amorphous In-Zn oxide (In:Zn = 5:1), In atom (bonded to 6 O; 3.64 Å from the defect) (the higher in coupling of 2 such) at an O vacancy (charge 0; the missing O was bonded to 3 In; nearest metals In at 1.6 Å, In at 1.9 Å, In at 2.1 Å, In at 3.6 Å and In at 3.6 Å)
functional: LAK on r²SCAN geometries
remark: such values missed their lab check, which had only other elements; a learned potential made the glass
C_Q (e²qQ/h) of ¹¹⁵In: 177 MHz

amorphous In-Zn oxide (In:Zn = 1:2), In atom (bonded to 5 O at 2.07 to 2.25 Å), defect-free, quenched sample 6
functional: r²SCAN with semicore states
remark: such values missed their lab check, which had only other elements; a learned potential made the glass
C_Q (e²qQ/h) of ¹¹⁵In: -244 MHz